monoclinic CsAgBi2O4 (space group No. 12) by HSE -> calculated lowest direct bandgap 3.10 eV